First-principles data

Q: What does LDA give for In4TeSe2S (P3m1, No. 156) (ordering with P3m1 symmetry, 12% of pairs unlike) (remark: doubtful: it includes the strain energy of another functional's geometry)?
A: The energy per atom referenced to the P3m1-ordered phase with 25% unlike pairs is 0.233 meV/atom.

Q: What does PBE+D3(BJ) give for In4TeSeS2 (P3m1) (P3m1 order with 12% unlike pairs)?
A: The energy per atom referenced to the P3m1-ordered phase with 25% unlike pairs is -0.709 meV/atom.

Q: What does PBEsol+U give for Zn2STe (P6_3mc, No. 186) (ordering with P3m1 symmetry, 50% of pairs unlike) (remark: doubtful: it includes the strain energy of another functional's geometry)?
A: The energy per atom referenced to the P3m1-ordered phase with 25% unlike pairs is 3.908 meV/atom.

Task: estimate the PBE result for In2PSb (P3m1, No. 156) (ordering with P3m1 symmetry, 38% of pairs unlike).
Answer: energy per atom referenced to the P3m1-ordered phase with 25% unlike pairs 1.990 meV/atom

Task: estimate the MACE-MPA-0 (machine-learned potential) result for Mg3Zn5O8 (P3m1, No. 156) (ordering with P3m1 symmetry, 38% of pairs unlike).
Answer: energy per atom referenced to the P3m1-ordered phase with 25% unlike pairs -2.204 meV/atom

Task: estimate the PBEsol result for HgZnS2 (P3m1, No. 156) (ordering with P3m1 symmetry, 38% of pairs unlike).
Answer: energy per atom referenced to the P3m1-ordered phase with 25% unlike pairs 0.188 meV/atom

Task: estimate the SCAN result for MgZnSe2 (P3m1, No. 156) (ordering with P3m1 symmetry, 12% of pairs unlike) (remark: doubtful: it includes the strain energy of another functional's geometry).
Answer: energy per atom referenced to the P3m1-ordered phase with 25% unlike pairs -1.925 meV/atom

Q: What does Stillinger-Weber (force field) give for HgZnSe2 (P3m1, No. 156) (ordering with P3m1 symmetry, 12% of pairs unlike)?
A: The energy per atom referenced to the P3m1-ordered phase with 25% unlike pairs is -0.007 meV/atom.

Task: estimate the SevenNet-l3i5 (machine-learned potential) result for SnSiC2 (P3m1, No. 156) (ordering with P3m1 symmetry, 12% of pairs unlike).
Answer: energy per atom referenced to the P3m1-ordered phase with 25% unlike pairs 5.075 meV/atom

Task: estimate the MACE-MPA-0+D3(BJ) (machine-learned potential) result for Ga3Al5As8 (P3m1, No. 156) (ordering with P3m1 symmetry, 38% of pairs unlike).
Answer: energy per atom referenced to the P3m1-ordered phase with 25% unlike pairs 0.382 meV/atom

Task: estimate the PET-MAD-S 1.6 (machine-learned potential) result for GaAlN2 (P3m1, No. 156) (ordering with P3m1 symmetry, 50% of pairs unlike).
Answer: energy per atom referenced to the P3m1-ordered phase with 25% unlike pairs -0.835 meV/atom

Q: What does AM05 give for GeSiC2 (P3m1, No. 156) (ordering with P3m1 symmetry, 12% of pairs unlike) (remark: doubtful: it includes the strain energy of another functional's geometry)?
A: The energy per atom referenced to the P3m1-ordered phase with 25% unlike pairs is 0.208 meV/atom.

Q: What does SevenNet-0 (machine-learned potential) give for Mg3MnZn2O6 (P3m1, No. 156) (ordering with P3m1 symmetry, 0% of pairs unlike)?
A: The energy per atom referenced to the P3m1-ordered phase with 25% unlike pairs is 0.263 meV/atom.

Q: What does PBE give for HfSiC2 (P3m1) (P3m1 order with 12% unlike pairs) (remark: doubtful: it includes the strain energy of another functional's geometry)?
A: The energy per atom referenced to the P3m1-ordered phase with 25% unlike pairs is -30.92 meV/atom.

Task: estimate the PBE result for TiSiC2 (P3m1, No. 156) (ordering with P3m1 symmetry, 38% of pairs unlike).
Answer: energy per atom referenced to the P3m1-ordered phase with 25% unlike pairs 17.82 meV/atom

Q: What does PBEsol give for TaSiC2 (P3m1, No. 156) (ordering with P3m1 symmetry, 12% of pairs unlike)?
A: The energy per atom referenced to the P3m1-ordered phase with 25% unlike pairs is -47.10 meV/atom.